Calculated properties

ZnY3 (space group P4/mmm, no. 123) by HSE06 => mean density of states in a window of roughly ±0.4 eV centred on EF 0.982 states/eV per atom
Ta4Cr3 (space group Cmmm), W substituting for Ta (15-fold site), 1 in 16 by r2SCAN+SOC => mean density of states in a window of roughly ±0.4 eV centred on EF 0.790 states/eV per atom
SrPuO4 (space group R-3m) by SOGGA (remark: doubtful) => mean density of states in a window of roughly ±0.4 eV centred on EF 0.637 states/eV per atom, spin polarization near EF 100 %
hcp titanium, substitutional Al, 1 in 36 by HSE06 => mean density of states in a window of roughly ±0.4 eV centred on EF 0.665 states/eV per atom
SnMo3S6Se2 (space group P3m1, no. 156), N dopant on a S site (site 2 of 6), 1 in 18 by LDA => mean density of states in a window of roughly ±0.4 eV centred on EF 0.128 states/eV per atom
Al3NiPtRh (space group P4mm, no. 99), Pb dopant on an Al site (next to 5 Al, 4 Ni and 4 Pt), 1 in 12 by HSE06 => mean density of states in a window of roughly ±0.4 eV centred on EF 0.249 states/eV per atom
Ga6Zn2Ba (space group P4/mmm, no. 123) by r2SCAN+SOC (remark: doubtful) => mean density of states in a window of roughly ±0.4 eV centred on EF 0.328 states/eV per atom
Pt3Pd5 (space group R-3m), neutral Pt vacancy, 32-atom cell by HSE06 => mean density of states in a window of roughly ±0.4 eV centred on EF 1.147 states/eV per atom
Ni2PdCo7 (space group P3m1, no. 156), Au dopant on a Ni site (site 1 of 2), 25% Au by LDA => mean density of states in a window of roughly ±0.4 eV centred on EF 1.082 states/eV per atom, spin polarization near EF -56.82 %, net spin magnetic moment per cell 25.54 Bohr magnetons, highest spin moment of any atom 1.695 Bohr magnetons
Fe4CoNi7 (space group P-1), neutral Fe-on-Ni antisite (site 4 of 4), 24-atom cell by LDA => mean density of states in a window of roughly ±0.4 eV centred on EF 1.047 states/eV per atom, spin polarization near EF -52.77 %, net spin magnetic moment per cell 35.13 Bohr magnetons, highest spin moment of any atom 2.605 Bohr magnetons
Ti3Ta5C8 (space group R3m, no. 160), P dopant on a C site (site 2 of 8), 12.5% P by HSE06 => mean density of states in a window of roughly ±0.4 eV centred on EF 0.291 states/eV per atom
WMo4Al (space group P-1) by r2SCAN => mean density of states in a window of roughly ±0.4 eV centred on EF 0.539 states/eV per atom, G_VRH 116.6 GPa, Young's modulus (Voigt–Reuss–Hill average) 301.5 GPa, ν_VRH 0.293, aggregate compressional wave velocity VP 6.126 km s⁻¹, shear sound speed (polycrystalline) 3.314 km s⁻¹
Sn4In3AgBa2 (space group P-4m2, no. 115), neutral In monovacancy (4-fold site), 30-atom cell by r2SCAN => mean density of states in a window of roughly ±0.4 eV centred on EF 0.334 states/eV per atom
Co3MoSi5 (space group I-4m2, no. 119), Ni dopant on a Co site (next to 8 Si), 1 in 12 by r2SCAN => mean density of states in a window of roughly ±0.4 eV centred on EF 0.244 states/eV per atom
Ga2V3HfN2 (space group P3m1, no. 156), P dopant on a N site (next to 3 Hf and 3 V), 1 in 8 by LDA => mean density of states in a window of roughly ±0.4 eV centred on EF 0.664 states/eV per atom
VHf4TaC6 (space group P1), neutral Hf vacancy (site 4 of 4), 36-atom cell by r2SCAN+rVV10 => mean density of states in a window of roughly ±0.4 eV centred on EF 0.246 states/eV per atom
Al3Pt4ScCa2 (space group P-4m2, no. 115) by r2SCAN-L => mean density of states in a window of roughly ±0.4 eV centred on EF 0.532 states/eV per atom
HgCu2GeSe2Te2 (space group C2, no. 5), Cd dopant on a Hg site, 1 in 4 by r2SCAN+SOC (remark: doubtful: the average over energy may be far from the value at the Fermi level itself, and can even change the other way) => mean density of states in a window of roughly ±0.4 eV centred on EF 0.090 states/eV per atom
VRu2Zn (space group P4/mmm), Hf substituting for V, 12.5% Hf by PBEsol => mean density of states in a window of roughly ±0.4 eV centred on EF 0.741 states/eV per atom
PdRh4La6 (space group I-42m, no. 121), Zn dopant on a Pd site, 1 in 4 by r2SCAN => mean density of states in a window of roughly ±0.4 eV centred on EF 0.646 states/eV per atom
AlAu3Mn2 (space group P4mm, no. 99) by HSE06 => mean density of states in a window of roughly ±0.4 eV centred on EF 0.220 states/eV per atom, spin polarization near EF 5.93 %, highest spin moment of any atom 4.449 Bohr magnetons
Rh4YCaGe4 (space group P4/mmm, no. 123) by r2SCAN => mean density of states in a window of roughly ±0.4 eV centred on EF 0.407 states/eV per atom
InVTiC (space group P-3m1, no. 164), neutral Ti monovacancy, 32-atom cell by HSE06 => mean density of states in a window of roughly ±0.4 eV centred on EF 0.487 states/eV per atom
Al8Hf3Sc (space group P3m1, no. 156), Pb dopant on an Al site (site 3 of 4), 1 in 24 by r2SCAN+rVV10+SOC => mean density of states in a window of roughly ±0.4 eV centred on EF 0.366 states/eV per atom